Ag3 Al1 (C2/c), substitutional Au impurity at the Ag site (next to 8 Ag and 4 Al), sublattice concentration 1/24
functional: r²SCAN
substitutional energy: -0.45 eV

Ga1 Ir4 Ti1 Zn2 (P4/mmm), substitutional Mo impurity at the Ti site, sublattice concentration 1/4
functional: PBEsol
substitutional energy: 2.53 eV

ordered Si0.5Ge0.25Sn0.25 (Ama2), substitutional P impurity at the Ge site, sublattice concentration 1/8
functional: MS-B86bl
remark: doubtful: it includes the strain energy of another functional's geometry
substitutional energy: 0.47 eV

As1 Cu3 S4 (P-43m), substitutional Cd impurity at the As site, sublattice concentration 1/4
functional: HSE06
substitutional energy: 0.60 eV

Hf1 La2 O5 (Cmcm), substitutional Y impurity at the La site, sublattice concentration 1/8
functional: PBEsol
substitutional energy: -0.35 eV

V2MoMn (P4/mmm), Cu substituting for Mn, 1 in 8
functional: HSE06
substitutional energy: -0.71 eV

Cu3Au-type PdCu3, substitutional Nb impurity at the Pd site, sublattice concentration 1/8
functional: r2SCAN+SOC
remark: doubtful: it includes the strain energy of another functional's geometry
substitutional energy: 1.48 eV

wurtzite indium monoarsenide (P63mc), substitutional Ga impurity at the In site, sublattice concentration 1/18
functional: r²SCAN
substitutional energy: 0.01 eV